Task: estimate the r2SCAN+rVV10 result for wurtzite ZnO, 180° domain wall, (31-40) wall plane (IDB* with kinks 3.5 u.c. apart, migration step = shift of the existing kinks, +4% biaxial strain ⊥ c) (remark: not checked against measurements; small changes of the gap are unreliable).
Answer: calculated band gap (of a single domain, on the supercell's k-mesh) 1.24 eV, calculated band gap (with the walls, on the supercell's k-mesh) 1.24 eV, valence band edge relative to a single domain's 0.01 eV and conduction band edge relative to a single domain's 0.01 eV